Computed values

* gaseous ReF: PBE0-D3(BJ) (remark: a ground state's spin is unsure) energy of the septet relative to the quintet 1.3 kJ/mol